First-principles data

According to DFT-r2SCAN, an H atom (of a hydroxyl; nearest O at 0.979 and 1.89 Å; its O has Zn at 2.02 Å (which has 5 O), Zn at 2.08 Å (4 O), In at 2.39 Å (6 O)) at interstitial H (charge +1; as a hydroxyl; nearest metals Zn at 2.4 Å, Zn at 2.5 Å, Zn at 2.5 Å, In at 2.7 Å and Ga at 2.9 Å) in am-InGaZnO4 (remark: such values missed their lab check, which had only other elements; a learned potential made the glass) has a quadrupole coupling C_Q of ²H of 0.250 MHz and a field-gradient asymmetry η of 0.04.